Formula & Symmetry & Method & Result \\
\hline
AlIrF$_6$ & R-3 & DFT-r2SCAN & C11 102 GPa; C12 -1.2 GPa; C13 46.9 GPa; C33 118 GPa; C44 79.0 GPa; C14 -38.8 GPa \\
Sc8RuIr2 & C2/m & DFT-r2SCAN & C11 133 GPa; C12 73.6 GPa; C13 66.5 GPa; C22 150 GPa; C23 76.8 GPa; C33 137 GPa \\
Ag$_3$Mg$_2$F$_7$ & I4/mmm & DFT-r2SCAN & C11 144 GPa; C12 48.3 GPa; C13 59.0 GPa; C33 144 GPa; C44 4.5 GPa; C66 30.9 GPa \\
Ba$_{20}$Ta$_8$O$_{39}$ & C2 & DFT-r2SCAN & C46 -2.4 GPa \\